{"formula": "CoCr3", "sg": "#223", "case": "[001] axis strained uniaxially by -0.8%", "xc": "DFT (PBEsol)", "ρ_calc [g/cm^3]": 8.231, "mean nearest-neighbour distance [Å]": 2.274, "minimum first-shell coordination distance d_min of Co [Å]": 2.464, "longest center-to-vertex distance in the Co coordination polyhedron [Å]": 2.482, "mean lateral strain ε_lat [%]": 0.192}
{"formula": "B2 PdMn", "sg": "#221", "case": "-1.2% isotropic strain within the (001) plane", "xc": "DFT (PBEsol)", "remark": "not the ground state", "ρ_calc [g/cm^3]": 9.242, "mean nearest-neighbour distance [Å]": 2.661, "minimum first-shell coordination distance d_min of Mn [Å]": 2.661, "longest center-to-vertex distance in the Mn coordination polyhedron [Å]": 2.661, "out-of-plane strain ε⊥ for the (001) orientation [%]": 2.735}
{"formula": "CaPb2NSb", "sg": "#123", "xc": "r2SCAN meta-GGA", "ρ_calc [g/cm^3]": 7.901, "mean nearest-neighbour distance [Å]": 2.673, "cell parameter a [Å]": 5.098, "cell length c [Å]": 4.773, "⟨d⟩ from the Sb site to its 12 NNs [Å]": 3.530}
{"formula": "Mn2PdGaN", "sg": "#123", "xc": "DFT (PBEsol)", "remark": "not the ground state", "ρ_calc [g/cm^3]": 8.302, "mean nearest-neighbour distance [Å]": 2.068, "cell parameter a [Å]": 3.680, "cell length c [Å]": 4.432, "⟨d⟩ from the Ga site to its 2 NNs [Å]": 2.216}
{"formula": "Pb3Zn3Se5Te", "sg": "P3m1", "xc": "r2SCAN meta-GGA", "ρ_calc [g/cm^3]": 5.997, "mean nearest-neighbour distance [Å]": 2.634, "cell parameter a [Å]": 4.176, "cell length c [Å]": 24.57, "⟨d⟩ from the Pb site to its 4 NNs [Å]": 2.986}
{"formula": "W2VSe6", "sg": "#162", "xc": "r2SCAN+rVV10", "ρ_calc [g/cm^3]": 8.007, "mean nearest-neighbour distance [Å]": 2.496, "cell parameter a [Å]": 5.765, "cell length c [Å]": 6.430, "⟨d⟩ from the W site to its 6 NNs [Å]": 2.535}
{"formula": "willemite-II trisilicon tetranitride", "case": "+1% isotropic strain within the (001) plane", "xc": "DFT (PBEsol)", "ρ_calc [g/cm^3]": 3.430, "mean nearest-neighbour distance [Å]": 1.752, "minimum first-shell coordination distance d_min of Si [Å]": 1.752, "longest center-to-vertex distance in the Si coordination polyhedron [Å]": 1.755, "out-of-plane strain ε⊥ for the (001) orientation [%]": -1.077, "measured": "unstrained Si3N4 (hexagonal): density = 3.2 g/cm³ (293 K)"}
{"formula": "Al5Ru", "sg": "#123", "xc": "r2SCAN meta-GGA", "ρ_calc [g/cm^3]": 4.299, "mean nearest-neighbour distance [Å]": 2.668, "cell parameter a [Å]": 3.000, "cell length c [Å]": 10.12, "⟨d⟩ from the Ru site to its 12 NNs [Å]": 2.690}
{"formula": "titanium", "sg": "#223", "xc": "DFT (PBEsol)", "ρ_calc [g/cm^3]": 4.753, "mean nearest-neighbour distance [Å]": 2.633, "cell parameter a [Å]": 5.115, "mean distance between the Ti site and its first-shell neighbors [Å]": 2.947, "measured": "Ti (α (hcp), P63/mmc): density = 4.508 g/cm³ (298 K)"}
{"formula": "PbSr2Ba3O6", "sg": "#5", "xc": "HSE06 hybrid DFT", "ρ_calc [g/cm^3]": 6.355, "mean nearest-neighbour distance [Å]": 2.523, "cell parameter a [Å]": 6.601, "b [Å]": 11.43, "cell length c [Å]": 6.522, "conventional unit-cell parameter β [deg]": 108.9}
{"formula": "HfAgScTe4", "sg": "#74", "xc": "r2SCAN meta-GGA", "ρ_calc [g/cm^3]": 6.440, "mean nearest-neighbour distance [Å]": 2.796, "cell parameter a [Å]": 8.439, "b [Å]": 8.542, "cell length c [Å]": 12.04, "⟨d⟩ from the Te site to its 4 NNs [Å]": 2.878}
{"formula": "Bi3Cd4SbO14", "sg": "#12", "xc": "r2SCAN meta-GGA", "ρ_calc [g/cm^3]": 7.923, "mean nearest-neighbour distance [Å]": 2.097, "cell parameter a [Å]": 12.89, "b [Å]": 7.527, "cell length c [Å]": 7.501, "conventional unit-cell parameter β [deg]": 125.0}
{"formula": "Sn3MgSe3Te", "sg": "#25", "xc": "r2SCAN meta-GGA", "ρ_calc [g/cm^3]": 5.670, "mean nearest-neighbour distance [Å]": 2.877, "cell parameter a [Å]": 4.205, "b [Å]": 6.075, "cell length c [Å]": 8.541, "⟨d⟩ from the Sn site to its 6 NNs [Å]": 3.044}
{"formula": "Pt4VGe3", "sg": "#139", "xc": "DFT (PBEsol)", "ρ_calc [g/cm^3]": 14.30, "mean nearest-neighbour distance [Å]": 2.652, "cell parameter a [Å]": 4.703, "cell length c [Å]": 11.02, "⟨d⟩ from the Pt site to its 8 NNs [Å]": 2.706}
{"formula": "Cu4Zn2Pt", "sg": "#160", "xc": "r2SCAN meta-GGA", "ρ_calc [g/cm^3]": 10.68, "mean nearest-neighbour distance [Å]": 2.559, "cell parameter a [Å]": 2.661, "cell length c [Å]": 44.11, "⟨d⟩ from the Pt site to its 12 NNs [Å]": 2.676}
{"formula": "Mn2LaGeSi", "sg": "#107", "case": "alternating spin-up and spin-down (100) planes", "xc": "DFT (PBEsol)", "ρ_calc [g/cm^3]": 6.673, "mean nearest-neighbour distance [Å]": 2.555}